Calculated properties

According to G0W0@r²SCAN (with r²SCAN's spin-orbit coupling added), AlCdSbTe in Pmn21, No. 31 has a calculated min. direct gap (G0W0, incl. SOC) of 1.83 eV and a calculated ΔEg (direct minus fundamental, SOC-corrected G0W0) of 0.00 eV.

According to G0W0@r²SCAN (with r²SCAN's spin-orbit coupling added), RbAlO2 in Fd-3m has a calculated min. direct gap (G0W0, incl. SOC) of 6.62 eV and a calculated ΔEg (direct minus fundamental, SOC-corrected G0W0) of 0.00 eV.